Calculations on AgCu2In in R-3m (at 4.5 GPa) with r2SCAN meta-GGA yield a cell volume per atom of 14.9 Å³ per atom.